compound, space group, case, theory, remark, result
WMo2, Fmmm, "(001) slab, 20.2 Å thick layer", PBEsol, -, "near-Fermi-level density of states (DOS, window half-width ≈ 0.2 eV) 0.714 states/eV per atom"
ZrTiSi2, Pmn2_1, -, PBE, -, "near-Fermi-level density of states (DOS, window half-width ≈ 0.2 eV) 0.308 states/eV per atom"
Si4CGe3, Cm, -, LDA, -, "near-Fermi-level density of states (DOS, window half-width ≈ 0.2 eV) 0.090 states/eV per atom"
CrSi2-type HfSn2, -, "(0001) slab, 10.1 Å thick layer", r2SCAN, doubtful, "near-Fermi-level density of states (DOS, window half-width ≈ 0.2 eV) 0.501 states/eV per atom"
ScZrGa2Ge2, Amm2, "(010) slab, 3.9 Å thick layer", PBEsol, doubtful, "near-Fermi-level density of states (DOS, window half-width ≈ 0.2 eV) 0.625 states/eV per atom"
C54-TiSi2, -, "(001) slab, 12.7 Å thick layer", PBE, -, "near-Fermi-level density of states (DOS, window half-width ≈ 0.2 eV) 0.557 states/eV per atom"
Ti2SiGe3, C2, "(100) surface, 4.3 Å film", PW91, -, "near-Fermi-level density of states (DOS, window half-width ≈ 0.2 eV) 0.791 states/eV per atom"
3R-TaS2, -, -, PBE+D3(BJ), -, "near-Fermi-level density of states (DOS, window half-width ≈ 0.2 eV) 0.733 states/eV per atom; ⟨vF⟩ 2.775 10⁵ m/s"
TiMoSi4, F222, -, PBEsol, -, "near-Fermi-level density of states (DOS, window half-width ≈ 0.2 eV) 0.358 states/eV per atom"
PtTe2, P-3m1, "(10-10) surface, 7.0 Å film", PBE, -, "near-Fermi-level density of states (DOS, window half-width ≈ 0.2 eV) 0.187 states/eV per atom"
Co, Fm-3m, "(110) surface, 7.4 Å film", LDA, -, "near-Fermi-level density of states (DOS, window half-width ≈ 0.2 eV) 1.030 states/eV per atom; spin polarization near the Fermi level -72.67 %; highest spin moment of any atom 1.818 μ_B"
NbSe2, P63/mmc, "sheet, 3 layers", PBE, -, "near-Fermi-level density of states (DOS, window half-width ≈ 0.2 eV) 0.855 states/eV per atom"
RuCuAl4, I422, "(100) slab, 8.9 Å thick layer", PBEsol, -, "near-Fermi-level density of states (DOS, window half-width ≈ 0.2 eV) 0.570 states/eV per atom"
WZrSi2, -, "(010) film, ~10 Å thick, indexed on the ordered crystal's axes", r2SCAN, -, "near-Fermi-level density of states (DOS, window half-width ≈ 0.2 eV) 0.616 states/eV per atom"
TiNbInC, P-6m2, "(11-20) slab, 6.3 Å thick layer", PBE, -, "near-Fermi-level density of states (DOS, window half-width ≈ 0.2 eV) 0.624 states/eV per atom"
SnSi4C3Ge2, R3m, "(11-20) surface, 5.3 Å film", r2SCAN, -, "near-Fermi-level density of states (DOS, window half-width ≈ 0.2 eV) 0.198 states/eV per atom"